According to transition-state theory on r²SCAN+rVV10, the reaction H* + H* → H2(g) (recombinative desorption) at neighbouring atoms of two dimers in one row (Ge-H and Si-H) on clean Ge(001)-(2×1) apart from the reaction site (2.56 nm² surface cell) (remark: this method missed its lab check on barriers) has a log10 of the rate constant of crossing the barrier in s⁻¹ (300 °C) of -1.8, a log10 of the rate constant of crossing the barrier in s⁻¹ (400 °C) of 0.4 and a log10 of the rate constant of crossing the barrier in s⁻¹ (500 °C) of 2.1. According to LAK on r²SCAN geometries, an O atom (bonded to 2 In and 1 Ga; 3.43 Å from the defect) at an O vacancy (charge +2; the missing O was bonded to 1 In, 2 Ga and 1 Zn; nearest metals Zn at 2.0 Å, In at 2.1 Å, Ga at 2.2 Å, Ga at 2.3 Å and In at 3.7 Å) in amorphous indium gallium zinc oxide with an atomic ratio of In:Ga:Zn = 3:1:2 (remark: such values missed their lab check; a learned potential made the glass; includes a lasting rearrangement of the glass) has a quadrupole coupling C_Q of ¹⁷O of 4.93 MHz. At the transition-state theory on ωB97M-V//r²SCAN+rVV10 level, the reaction O-H* + MoO2Cl2 → O-MoO2Cl* + HCl (first ligand exchange) on hydroxylated monoclinic ZrO2(001), with 7.5 bridging OH per nm² (1.07 nm² cell) (remark: r2SCAN+rVV10 missed its lab check on barriers) shows a log10 of the rate constant of crossing the barrier in s⁻¹ (from the adsorbed state, 100 °C) of -8.8, a log10 of the rate constant of crossing the barrier in s⁻¹ (from the adsorbed state, 200 °C) of -4.0, a log10 of the rate constant of crossing the barrier in s⁻¹ (from the adsorbed state, 300 °C) of -0.8 and a log10 of the rate constant of crossing the barrier in s⁻¹ (from the adsorbed state, 400 °C) of 1.4. At the r²SCAN+rVV10 level, the reaction [C2H5S]* + MoCl5 → Cl* + [C2H5S]MoCl4 at a full inhibitor layer of ethanethiol (bound by EtSH → C2H5S* + ½ H2; 6.1 per nm²) on clean tungsten (110) surface (1.48 nm² supercell) (remark: not checked against measurements; the adsorbed precursor is ionized, so this holds only at about one per cell) shows an activation barrier (from the adsorbed state) of 1.82 eV. According to HSE06 on r²SCAN geometries, an In atom (neighbours O at 1.99, 2.05, 2.07 and 2.13 Å; nearest metal In at 3.17 Å; 3.59 Å from the defect) at an O vacancy holding one H (charge 0; as H on metal; the missing O was bonded to 3 In; nearest metals In at 1.9 Å, In at 2.1 Å, Ga at 3.2 Å, In at 3.3 Å and In at 3.5 Å) in amorphous oxide of In and Ga in the atomic ratio 1:1 (remark: not checked against measurements; a learned potential made the glass; it may ionize in a larger cell; this method's Ga and In couplings were 30 to 70% too small in two measured radicals; the isotropic part lacks core polarization; this form is never the stable one in HSE06) has an isotropic ¹¹⁵In hyperfine coupling of 68.6 MHz, a principal ¹¹⁵In hyperfine value (smallest in size) of 66.2 MHz, a principal ¹¹⁵In hyperfine value (middle in size) of 66.6 MHz and a principal ¹¹⁵In hyperfine value (largest in size) of 73.0 MHz. According to r²SCAN+rVV10//rev-vdW-DF2, the surface reaction SiCl3N(C(CH3)(NCH(CH3)2))(CH(CH3)2)(ads) → SiCl2N(C(CH3)(NCH(CH3)2))(CH(CH3)2)(ads) + Cl(ads) on NiSi2(111) (Si termination) (remark: the same calculation in rev-vdW-DF2 missed its lab check; the saddle is mainly another motion than the bond's breaking) has an energy of the transition state relative to the gas-phase reactant of 0.32 eV. According to PBEsol at r²SCAN's lattice, a N-on-O substitution paired with a N-on-O substitution in indium gallium zinc oxide InGaZnO4 (P2/m) (Ga/Zn row ordering, q = -1, point group C1) has a mean distance from N to 2 Ga neighbours (for the defect's N with the shorter distance to its nearest Ga) of 1.897 Å and a mean distance from N to 2 Ga neighbours (for the defect's N with the longer distance to its nearest Ga) of 1.898 Å. According to rev-vdW-DF2 on r²SCAN+rVV10 geometries, the reaction P-O + HF → P-F + H-O of one molecule with one P-O bond in phosphorus-doped oxide (PSG) with 1 P per 8 Si (Si32P4O74 cell) (lowest value found among bonds of this type) (remark: the same calculation in r2SCAN+rVV10 missed its lab check on reaction energies; the glass is a bond-switching model) has a reaction energy (from the free gas and the empty glass, negative if favourable) of -0.51 eV. According to PBE0-D3(BJ)//ωB97X-D3(BJ), electron-impact dissociative attachment of InCl(OH2) gas forming In(OH2) and Cl⁻ (remark: not checked against measurements) has a thermochemical threshold energy at 0 K of 1.07 eV. At the HSE06-D3//r²SCAN+rVV10 level, CoCp(CO)2 adsorbed on hydroxylated hexagonal La2O3(0001), with 10.0 OH per nm² (adsorbed as the whole molecule, 0.83 per square nanometre) (remark: not checked against measurements; one of several forms of this termination; the surface is metastable, as it has a lower form; a bond of the surface opens) shows an adsorption energy (negative if bound) of -1.43 eV. At the PBEsol level, rock salt-type AlN:Ca,V (16.7% Ca, 8.33% V, relative to all cations) (0 GPa, Al36Ca8V4N48 quasirandom supercell, single configuration) (remark: not checked against measurements) shows a lattice constant a of 4.219 Å. At the PBEsol ΔSCF on r²SCAN+rVV10 geometries level, a Hf atom (in C11H13Hf; bonded to 11 C, and to 2 O of the surface) of reacted HfCp2Me2 (split into C11H13Hf (on O) and CH3 (on Mo)) on half-monolayer (2×1) phase of O in triply coordinated sites on Mo(110) (coverage 0.89 × 10¹⁴ cm⁻²) (remark: not checked against measurements; other products may be lower; less sure for a transition metal in a compound) shows a core-level Hf 4f7/2 binding-energy shift (relative to Hf bonded to 12 C in gaseous HfCp2Me2, after adding the adsorbate-free surface's work function) of 0.20 eV.